DFT results

HSE run on Ag7AuGa2Sb (Cm) (remark: doubtful) finished: energy of mixing ΔE_mix (reference states: Au8Ga2Sb and Ag8Ga2Sb, both in space group C2/m) = -11.95 meV per atom